DFT results

Task: estimate the PBEsol result for Fe2NiPd (Cmmm).
Answer: calculated density 9.528 g/cm3, mean nearest-neighbour (NN) spacing 2.554 Å, cell length a 5.109 Å, unit cell dimension b 7.316 Å, cell length c 2.581 Å and Ni-site bond length averaged over the 12 nearest neighbours 2.574 Å

Q: What does r2SCAN give for CdRuPdIn (F-43m)?
A: The calculated density is 10.84 g/cm3, the mean nearest-neighbour (NN) spacing is 2.786 Å, the cell length a is 6.434 Å and the Cd-site bond length averaged over the 8 nearest neighbours is 2.786 Å.